Computed values

At the MACE-MPA-0 (machine-learned potential) level, tetragonal YPt3Ge (space group P4mm, no. 99) (remark: without LO-TO splitting) shows a highest-frequency Γ mode without LO–TO splitting of 292 cm^-1.
According to EAM (force field), cubic TaW2Pt (space group Fm-3m, no. 225) (remark: without LO-TO splitting) has a highest-frequency Γ mode without LO–TO splitting of 177 cm^-1.
At the N12 level, SrPbMgH6 (space group P3m1) (remark: without LO-TO splitting) shows a highest-frequency Γ mode without LO–TO splitting of 1291 cm^-1.
At the r2SCAN level, tetragonal K2UO4 (space group I4/mmm, no. 139) (under biaxial strain of +3% in the (100) plane) (remark: without LO-TO splitting) shows a highest-frequency Γ mode without LO–TO splitting of 676 cm^-1.
According to PET-OMat-S (machine-learned potential), hexagonal SrAg2Sn3 (space group P6/mmm, no. 191) (remark: without LO-TO splitting) has a highest-frequency Γ mode without LO–TO splitting of 153 cm^-1.
At the SevenNet-0 (machine-learned potential) level, Rh5Ag (space group Cmmm) (remark: without LO-TO splitting) shows a highest-frequency Γ mode without LO–TO splitting of 196 cm^-1.
According to PET-OMAD-S (machine-learned potential), orthorhombic Au2ZnGeS4 (space group Pmn2_1, no. 31) (remark: without LO-TO splitting) has a highest-frequency Γ mode without LO–TO splitting of 371 cm^-1.
According to PET-OMat-S (machine-learned potential), rhombohedral Hf3VO8 (space group R-3m, no. 166) (remark: without LO-TO splitting) has a highest-frequency Γ mode without LO–TO splitting of 609 cm^-1.
At the Stillinger-Weber (force field) level, HgZn4SSe4 (space group R3m) (remark: without LO-TO splitting) shows a highest-frequency Γ mode without LO–TO splitting of 431 cm^-1.
According to PBEsol, rhombohedral Cu3Tl2SeS (space group R3m, no. 160) (remark: without LO-TO splitting) has a highest-frequency Γ mode without LO–TO splitting of 365 cm^-1.
According to PET-OMat-S (machine-learned potential), cubic Cs2LiNF6 (space group Fm-3m, no. 225) (6 GPa) (remark: without LO-TO splitting) has a highest-frequency Γ mode without LO–TO splitting of 448 cm^-1.
At the PBEsol level, rhombohedral CaAl2As2 (space group R-3m, no. 166) (remark: without LO-TO splitting) shows a highest-frequency Γ mode without LO–TO splitting of 421 cm^-1.
According to PBEsol, trigonal BaGeV2O8 (space group P-3m1, no. 164) (remark: without LO-TO splitting) has a highest-frequency Γ mode without LO–TO splitting of 988 cm^-1.
According to PET-OMat-S (machine-learned potential), trigonal Ba2Li6In (space group P-3m1, no. 164) (remark: without LO-TO splitting) has a highest-frequency Γ mode without LO–TO splitting of 293 cm^-1.
According to MEAM (force field), tetragonal MoPd7 (space group I4/mmm, no. 139) (remark: without LO-TO splitting) has a highest-frequency Γ mode without LO–TO splitting of 229 cm^-1.
According to MACE-MPA-0 (machine-learned potential), tetragonal ZrMnSb (space group P4/nmm, no. 129) (remark: doubtful: it relaxed to a cell whose proportions differ from the given one's by over 8%; without LO-TO splitting) has a highest-frequency Γ mode without LO–TO splitting of 220 cm^-1.
According to MEAM (force field), orthorhombic VNi (space group Pmma, no. 51) (remark: without LO-TO splitting) has a highest-frequency Γ mode without LO–TO splitting of 392 cm^-1.
At the PBEsol level, TiNi5 (space group Cmmm) (remark: without LO-TO splitting) shows a highest-frequency Γ mode without LO–TO splitting of 282 cm^-1.
At the MACE-MPA-0 (machine-learned potential) level, BaCaPH (space group P63mc) (remark: without LO-TO splitting) shows a highest-frequency Γ mode without LO–TO splitting of 880 cm^-1.
At the PET-OMAD-S (machine-learned potential) level, MgCd2ZnTe4 (space group P3m1) (remark: without LO-TO splitting) shows a highest-frequency Γ mode without LO–TO splitting of 265 cm^-1.
According to PET-MAD-S 1.6 (machine-learned potential), MgSn2Bi2 (space group Cmc21) (remark: doubtful; without LO-TO splitting) has a highest-frequency Γ mode without LO–TO splitting of 168 cm^-1.
According to WC, tetragonal LiHg2AlSe4 (space group I-4, no. 82) (remark: without LO-TO splitting) has a highest-frequency Γ mode without LO–TO splitting of 383 cm^-1.
According to PBEsol, monoclinic TiW2NiSi4 (space group Pm, no. 6) (remark: without LO-TO splitting) has a highest-frequency Γ mode without LO–TO splitting of 452 cm^-1.
According to MACE-MPA-0 (machine-learned potential), orthorhombic YTaN2O (space group Ima2, no. 46) (remark: without LO-TO splitting) has a highest-frequency Γ mode without LO–TO splitting of 898 cm^-1.